Simulation summary

compound & symmetry & case & functional & remark & result \\
\hline
Ag2 Ce1 Cl8 K1 & P-1 & - & r2SCAN+rVV10 shifted to the HSE06 gap & - & refractive index at long wavelengths 3.71 \\
Ba1 F10 Te2 & C2/c & La-for-Ba substitution, growth conditions giving the lowest defect formation energy & r2SCAN+rVV10 with HSE06 band edges & - & formation energy with Fermi level in mid gap 0.98 eV \\
Au1 Sc2 Zn1 & P4/mmm & - & r²SCAN & - & quadrupole coupling size (Au) 171 MHz; highest NQR line (Au) 85.3 MHz \\
Mg1 Mn1 Sb1 & P4/nmm & - & r2SCAN with spin–orbit coupling & - & magnetic anisotropy constant 0.15 MJ/m³; magnetic anisotropy energy 0.058 meV per magnetic atom \\
Cu1 Se6 Y3 & P2₁/m & - & r2SCAN shifted to the HSE06 gap & - & calculated onset above band gap 0.11 eV; direct absorption at 589 nm 34 per μm \\
Ir2 Mg1 Mn1 & P4/mmm & - & r²SCAN & - & field gradient Vzz (Ir) 3.93 ×10²¹ V/m²; field gradient's asymmetry (Ir) 0.55; quadrupole coupling size (Ir) 77.4 MHz; highest NQR line (Ir) 40.6 MHz \\
nickel disilicide (110)–bismuth oxybromide monolayer interface & - & - & r2SCAN+rVV10 with HSE06 band edges & this method failed a lab check: a barrier's change between two contacts, against spectra & electron barrier -0.261 eV \\
Ac1 Pt3 Zn2 & P6/mmm & - & r²SCAN & - & field gradient Vzz (Pt) -19.8 ×10²¹ V/m²; field gradient's asymmetry (Pt) 0.00 \\
BiBrTe/MgAl₂Se₄ heterobilayer & - & - & r2SCAN+rVV10 with HSE06 band edges & - & electron barrier from the lower sheet into the upper -1.327 eV \\
zirconium monobromide & R-3m & - & r2SCAN with spin–orbit coupling & The undoped crystal's own electrons and holes change the coefficient by 10 μV/K or more up to 10²⁰ per cm³ at 300 K, up to 10²⁰ at 600 K and up to 10²⁰ at 900 K, and the second set's often at heavier doping and lower temperature too. Those values, of which some even have their sign reversed, hang on the gap, and on giving electrons and holes the same relaxation time. r2SCAN usually makes a gap too narrow. HSE06 gives these bands a gap of 0.13 eV & undoped Seebeck coefficient (a, 300 K) 12 μV/K \\
Au1 Cs1 N12 & C2/c & - & r²SCAN & - & quadrupole coupling size (Au) 220 MHz; highest NQR line (Au) 110 MHz \\
Ga1 La2 N3 & C2/c & antisite N on the Ga sublattice, chemical potentials set by the host's decomposition products & r2SCAN with HSE06 band edges & further charges may be stable & formation energy with Fermi level at valence band top (charge +3) 1.94 eV; formation energy with Fermi level at valence band top (charge -1) 6.17 eV; formation energy with Fermi level at valence band top (charge -2) 7.42 eV \\